Computed values

compound & space group & theory & cell volume per atom [Å^3/atom] \\
\hline
BeMnSe2 & I-42d, #122 & r2SCAN & 21 \\